DFT results

1. CsRb2Br3 (P-3m1): HSE06 hybrid DFT calculated smallest direct gap 5.401 eV
2. NaScSTe (Cc): DFT (PBEsol) (remark: doubtful: it relaxed to a cell whose proportions differ from the given one's by over 8%) calculated smallest direct gap 1.736 eV
3. Cl6GeTlY (P312, trigonal): DFT (PBEsol) static dielectric constant 13.9
4. BaCu2GeS4 (P3_121, trigonal): DFT (PBEsol) lowest optical phonon at the zone centre (negative if imaginary) 47.38 cm⁻¹
5. keutschite (AgAsCu2S4): PET-OMAD-S (machine-learned potential) elastic constant C44 28.62 GPa, Poisson's ratio (Hill average) 0.365, longitudinal speed of sound in a polycrystal 4.695 km/s, transverse speed of sound in a polycrystal 2.167 km/s, elastic Debye temperature 272.6 K
6. N2W3 (R-3m, rhombohedral): DFT-LDA volume 11.1 Å³ per atom
7. KO (P-6m2): DD-r2SCANH calculated band gap 5.98 eV
8. Sc2GaN3 (I4/mmm), at 3 GPa: M11 calculated smallest direct gap 6.992 eV